Simulation summary

Calculations on ZrTiSi2 (space group P21/m) with DFT (PBE) yield a volume of 16 Å³/atom.